Task: estimate the HSE06 result for C6H4CuN5 [#2].
Answer: calculated monolayer band gap 3.06 eV

Q: What does HSE06 give for Br6 Ge2 Mg1 [#12]?
A: The calculated monolayer band gap is 3.41 eV.

Task: estimate the HSE06 result for Ag1 Bi1 O2 [#11].
Answer: calculated monolayer band gap 3.18 eV

Q: What does HSE06 give for C10H8MnN6O4S2 [#2]?
A: The calculated monolayer band gap is 2.01 eV.

Q: What does HSE06 give for GdInI6 [C2]?
A: The calculated monolayer band gap is 2.63 eV.

Q: What does r²SCAN+rVV10 give for S4 U1 Zr1 [#12]?
A: The calculated monolayer band gap is 0.00 eV and the calculated single-layer bandgap for one spin direction is 2.22 eV.

Q: What does HSE06 give for ZrSe2S [P21/m]?
A: The calculated monolayer band gap is 1.35 eV.

Q: What does r²SCAN+rVV10 give for Sb2 Se1 Te2 [#166]?
A: The calculated monolayer band gap is 0.84 eV, the calculated monolayer direct band gap is 1.05 eV and the calculated SOC-included band gap Eg of the monolayer is 0.59 eV.

Q: What does HSE06 give for Cd2 Cl6 Mg1 [#12]?
A: The calculated monolayer band gap is 5.64 eV.

Task: estimate the HSE06 result for ordered TlIn0.5Al0.5S2 [#31].
Answer: calculated monolayer band gap 2.86 eV

Task: estimate the HSE06 result for ordered ScBr0.5Cl1.5 [#12].
Answer: calculated monolayer band gap 0.91 eV

Q: What does HSE06 give for InSe [P63/mmc]?
A: The calculated monolayer band gap is 2.44 eV.

Task: estimate the HSE06 result for MnF4 [P21/c].
Answer: calculated monolayer band gap 4.57 eV

Q: What does HSE06 give for F9 O2 Rb1 Re2 [#13]?
A: The calculated monolayer band gap is 3.19 eV.

Task: estimate the HSE06 result for Ag1 S3 Sb1 [#148].
Answer: calculated monolayer band gap 1.51 eV

Q: What does HSE06 give for Cl6 Mg2 Zn1 [#162]?
A: The calculated monolayer band gap is 6.72 eV.

Task: estimate the r²SCAN+rVV10 result for Ca2RuGa [R3m].
Answer: calculated monolayer band gap 0.00 eV

Q: What does HSE06 give for Ga2Se5 [C2/m]?
A: The calculated monolayer band gap is 2.29 eV.

Task: estimate the r²SCAN+rVV10 result for BaCaNi [P21/m].
Answer: calculated monolayer band gap 0.00 eV

Task: estimate the r²SCAN+rVV10 result for Ba2 Ir1 Ni1 [#160].
Answer: calculated monolayer band gap 0.00 eV

Q: What does HSE06 give for C6H6CdN4O4 [#2]?
A: The calculated monolayer band gap is 3.41 eV.

Task: estimate the HSE06 result for Br4 Fe3 O4 Sb2 [#64].
Answer: calculated monolayer band gap 2.79 eV

Task: estimate the HSE06 result for gallium selenide [#12].
Answer: calculated monolayer band gap 2.46 eV

Q: What does HSE06 give for Br8 Cd3 Cu1 [#12]?
A: The calculated monolayer band gap is 2.19 eV.